Fm-3m Ag(111) on P-3m1 Sc2C(0001) | r2SCAN+rVV10 | work of separation 2.44 J/m² | shortest distance across 2.73 Å | contact potential 0.299 eV
cubic YP (100)/cubic V3Si (100) interface | r2SCAN+rVV10 | work of separation 2.10 J/m² | shortest distance across 2.37 Å | contact potential -0.0695 eV
trigonal MgBr2 (0001)/trigonal SnSe2 (0001) interface | r2SCAN+rVV10 | work of separation 0.225 J/m² | shortest distance across 3.92 Å | interface dipole -0.106 eV
Fm-3m MgO(100) on F-43m CdTe(110), fit 2 | r2SCAN+rVV10 | work of separation 0.232 J/m² | shortest distance across 3.18 Å | interface dipole -0.219 eV
I-42d MgSiAs2(101) on F-43m AlSb(100) | r2SCAN+rVV10 | work of separation 1.20 J/m² | shortest distance across 2.45 Å | interface dipole -0.417 eV
cubic Yb (110)/cubic ZnS (110) interface | r2SCAN+rVV10 (remark: this method failed a lab check: work of separation) | work of separation 2.02 J/m²
Cu3Au (111) on a HfO2 (001) (tetragonal zirconia structure) substrate | r2SCAN+rVV10 (remark: this method failed a lab check: a work of adhesion's change between two substrates) | work of separation 0.790 J/m² | work of adhesion (at most twice the metal's surface energy) 0.788 J/m² | contact angle 121 degrees
R-3m PtCoO2(01-12) on Pnma MoO3(100) | r2SCAN+rVV10 (remark: this method failed a lab check: work of separation) | work of separation 0.724 J/m²
cubic CuS2 (100)/tetragonal LaOCl (001) interface | r2SCAN+rVV10 (remark: this method failed a lab check: work of separation) | work of separation 0.530 J/m²
cubic LaCd (100)/cubic CaO (100) interface | r2SCAN+rVV10 (remark: this method failed a lab check: work of separation) | work of separation 0.733 J/m²
cubic LiBr (100)/cubic BeSe (100) interface | r2SCAN+rVV10 | work of separation 0.369 J/m² | shortest distance across 2.24 Å | interface dipole -1.25 eV
F-43m BAs(110) on P21/c As2Se3(010) | r2SCAN+rVV10 | work of separation 0.295 J/m² | shortest distance across 2.11 Å | interface dipole 0.631 eV